DFT results

Formula, Symmetry, System, Method, Remark, Result
Rh3PtNi2Al6, P4mm, -0.75% biaxial strain in the (001) plane, AM05, -, volume 13 Å³/atom
BaSrHf₂O₆, "Imm2, orthorhombic", on the lattice of BaSrTi2O6, mBJ, doubtful, hole effective mass mh* harmonically averaged over directions 7.418 m_0
Co₅Cu, "P3̄m1, trigonal", +0.8% biaxial strain in the (0001) plane, PBE, -, DOS within ~0.2 eV of EF 1.072 states/eV per atom; spin polarization near the Fermi level -70.40 %; highest spin magnetic moment among all atomic sites 1.665 Bohr magnetons; E_strain 1.882 meV/atom; average in-plane stress (tensile positive) 3.261 GPa
NbMo, "Pm3̄m, cubic", -, PET-MAD-S 1.6 (machine-learned potential), -, bulk elastic modulus 151 GPa